Simulation summary

Within ωB97X-D3(BJ), gas-phase protolytic ligand exchange between NbCl5 and CH3C(O)OH forming Nb(CH3C(O)O)Cl4 and HCl is found to have a molar reaction entropy Δ_rS at T = 298 K and p = 1 bar of -25.4 J/(mol K) and a ZPE correction to ΔH_rxn of -11.9 kJ/mol.
H in an interstitial position in rutile TiO2 (#136) (μ_tot(q = +1) = 0 μB, μ_tot(q = 0) = 1 μB) was studied in HISS (remark: depends on the cell's size; the host also self-traps holes; such values missed their lab check), where its vertical transition energy for radiative hole capture, initial charge state 0 equals 2.22 eV.
Within r2SCAN+rVV10, the band of the rock of SiH3 bonded to Si (one mode per cell) at the reacting site after the step Si2H6(g) → Si2H5* + H* (at the two atoms of one dimer (bare Si and bare C)) on clean Si(001)-2×1 (2.4 nm² cell) (remark: the product may have lower forms) is found to have a harmonic vibrational frequency of 476 1/cm.
An O atom (bonded to 2 Ga at 1.89 Å and 1 In at 2.15 Å; 4.5 Å from the defect's centre; 1.1 Å into the amorphous In3GaZn2O8 from the interface) at an O vacancy (charge +2; 1.1 Å into the amorphous In3GaZn2O8 from the interface) in a stack of bilayer of a-Al2O3 on top of a-In3GaZn2O8 was studied in PBEsol ΔSCF on HSE06 geometries (remark: atoms' shifts narrowly missed their lab check; one small model of the interface; includes a wider rearrangement of the stack), where its O 1s final-state shift, referenced to the mean peak position in the interior of the pristine amorphous In3GaZn2O8 equals 0.28 eV.
The band of the N-C stretch of CH3 bonded to N (mixed with the N-C stretch of CH2 bonded to N and Ru; one mode per cell) at the reacting site after the step NMe2* → MeN=CH2* + H* (earlier: NMe2 is adsorbed alone) on clean Ru(0001) surface (slab model with a cell area of 1.0 nm²) was studied in rev-vdW-DF2 (remark: not checked against measurements; the product may have lower forms), where its integrated IR absorption intensity per cell, polarised along the surface normal equals 4.7 km/mol.
the reactant-side complex (gas-phase protolysis, In(CH3)3 + H2O2 → In(CH3)2(OOH) + CH4) (multiplicity = 1) was studied in PW6B95-D3(BJ)//ωB97X-D3(BJ) (remark: not checked against measurements), where its relative enthalpy ΔH at 298 K (isolated reactants taken as zero) equals -31.8 kJ/mol.
Within PBEsol + harmonic transition-state theory on rescaled r2SCAN geometries and vibrations, migration of the P interstitial in VSi2 (#180) (kick-out path with P replacing lattice Si, fastest axis [001], PH3 and H2 partial pressures of 1 bar each, dilute limit, compound formation neglected) (remark: not checked against measurements; one saddle of the network is mostly a move of host atoms, with an assumed prefactor; a lower path may have been missed) is found to have a log10 permeability in atoms/(m·s) at 100 °C of -45.8, a log10 permeability in atoms/(m·s) at 400 °C of -15.1 and a log10 permeability in atoms/(m·s) at 800 °C of -0.9.
Within r2SCAN+rVV10, a 4-atom manganese cluster supported on β-Si3N4(10-10) bearing 4.5 NH2 and 4.5 NH per square nanometre (most stable configuration found, no reaction with the surface) (remark: this method missed its lab check; may include a change of the surface itself; its magnetic state differs between methods) is found to have an energy gain per atom on clustering of isolated adatoms (positive if clustering is favourable) of 0.93 eV, an E_(N−1) + E_1 − E_N (adsorbed clusters and isolated adatom) of 1.70 eV, an average binding energy per atom of the supported cluster, free-atom reference (positive = bound) of 1.59 eV and a fragmentation energy into adsorbed clusters of 2 and 2 atoms of 2.35 eV.
A substitutional Cu impurity at the Si site in zincblende Si0.5Ge0.5 (#216) (ordered alloy, total magnetic moment 0 μB for q = -1 and 1 μB for q = -2) was studied in DD-r2SCAN + one-dimensional multiphonon theory with HSE06 coupling (remark: the spin is unsure; other routes probably dominate; such values missed their lab check badly, and real capture can be far faster), where its electron-capture cross section of the -1 charge state at 300 K, direct multiphonon process equals 2e-21 cm².
O on N's site with added H near the interface of Si3N4 on the polar faces of GaN (6.0 Å into the GaN from interface 2, the N face, (000-1), of GaN against Si3N4) was studied in HSE06 (remark: one site in one model; this method missed its lab check), where its isotropic part of the 69Ga hyperfine tensor at the atom with the largest spin, charge state +1 equals 1873.8 MHz.
bulk InSb (F-43m) in which 3.12% of the antimony sites are occupied by tellurium (impurity density 4.5×10²⁰ cm⁻³) (non-SOC calculation, ordered array of charge-neutral dopants, undoped r2SCAN+rVV10 cell parameters) was studied in r2SCAN (remark: not checked against measurements), where its relative band velocity at E_F (doped/undoped, with the dopant-array band-folding correction) equals 0.98, its spectral weight of the unfolded band at the Fermi surface equals 97 %, its fraction of the band's weight on tellurium at the Fermi surface equals 2.4 % and its band weight on replaced host atom (undoped, at FS) equals 1.4 %.
Within r2SCAN with a full core hole, an O atom (of a hydroxyl; neighbours Zn at 1.99 Å (which has 4 O), In at 2.30 Å (6 O), In at 2.46 Å (6 O); H at 0.983 Å; 0.98 Å from the defect) at interstitial H (charge +1; as a hydroxyl; nearest metals Zn at 2.4 Å, Zn at 2.6 Å, In at 2.7 Å, In at 2.9 Å and In at 2.9 Å) in In-Zn-O in the amorphous phase (In:Zn at. ratio 2:1) (spectral broadening 1 eV, measured ZnO peak used as the energy calibration standard) (remark: not checked against measurements; a learned potential made the glass) is found to have an O K-edge XAS peak cross-section (1st of 3 peaks) of 1.00 Mb, a σ_peak (O K-edge, 2nd of 3 peaks) of 1.14 Mb and an absolute height of the 3rd of 3 oxygen K-edge absorption peaks of 0.93 Mb.
bulk InAs (F-43m) in which 1.56% of the arsenic sites are occupied by phosphorus (impurity density 2.8×10²⁰ cm⁻³) (non-SOC calculation, ordered array of charge-neutral dopants, undoped r2SCAN+rVV10 cell parameters) was studied in LAK on r2SCAN geometries (remark: not checked against measurements), where its conduction electron group velocity as a fraction of the undoped band's at the filling level for one electron per dopant atom, corrected for folding by the dopant superlattice equals 1, its unfolded conduction band (CB) weight at the Fermi level for an electron density equal to the dopant density equals 100 %, its P contribution to the conduction band at the energy reached by filling it with one electron per dopant equals 0.8 % and its contribution of the replaced host atom to the conduction band before doping, at the Fermi level for one electron per dopant equals 0.6 %.
A substitutional Cd impurity in alpha-Ge (at the measured lattice, charge 0, spin 1, about C3v symmetry, nucleus: Ge with 4 Ge at 2.44 to 2.46 Å, 2.44 Å from the atom with the most spin, mean of 6 alike) was studied in PBEsol on HSE06 geometries (remark: probably depends on the cell's size; sensitive to the k-mesh; the isotropic part lacks core polarization), where its isotropic ⁷³Ge hyperfine constant equals -0.57 MHz and its ⁷³Ge dipolar hyperfine constant T (A∥ = a_iso + 2T) equals -0.74 MHz.
Vacancy-assisted In migration in Ti2CN (#141) (alloy with ordered site occupancy, diffusing atom at a Ti lattice site, forming a pair with a missing Ti atom) was studied in PBEsol on r2SCAN geometries (remark: not checked against measurements), where its solute–vacancy binding energy (positive = attractive) equals 0.14 eV.
the gas-phase insertion pathway from BBr3 + SiHCl to BBr2SiHBrCl was studied in ωB97X-D3(BJ), where its molar reaction entropy Δ_rS at T = 298 K and p = 1 bar equals -152.5 J/(mol K) and its ZPE correction to ΔH_rxn equals 11.1 kJ/mol.